DFT results

DFT-HSE06 predicts that the ordered LaP$_{0.5}$As$_{0.5}$ (11$\bar{2}$0) surface (R$\bar{3}$m, No. 166) (8.5 Å film) has a calculated band gap of 0.67 eV. DFT-HSE06 gives a (11$\bar{2}$0)-oriented film of ordered Hg$_{0.5}$Zn$_{0.5}$S (about 8 Å thick (on the ordered crystal's own axes), with Te for the outermost S) a calculated band gap of 2.39 eV. HISS gives K$_2$AgAuSeS (Cm, No. 8) a calculated band gap of 1.65 eV. DFT (LDA) gives ordered Zr$_{0.25}$Ti$_{0.75}$Te$_2$ (R$\bar{3}$m, No. 166) a calculated band gap of 0.00 eV. r²SCAN+SOC gives the (100) surface of Ta8Pt (I4/mmm) (9.6 Å film) a calculated band gap of 0.00 eV. DFT-PBEsol gives the HT-TiPtGe (001) surface (Pnma, No. 62) (3.7 Å film) a calculated band gap of 0.00 eV. DFT-PBEsol gives the Zr$_5$Ru$_4$Ni (110) surface (P4/mmm, No. 123) (9.1 Å film) a calculated band gap of 0.00 eV. HSEsol predicts that TiNiSi-type MnCoGe has a calculated band gap of 0.00 eV.